Calculated properties

G0W0@ωB97X-D3(BJ)//ωB97X-D3(BJ) run on gaseous Ru(Me-amd), name: (N,N'-dimethylacetamidinato)ruthenium (remark: not checked against measurements; a ground state's spin is unsure) finished: binding energy of occupied level 25 (counted from the highest, with levels of like energy grouped) = 23.3 eV, binding energy of occupied level 26 (counted from the highest, with levels of like energy grouped) = 25.9 eV, binding energy of occupied level 27 (counted from the highest, with levels of like energy grouped) = 28.4 eV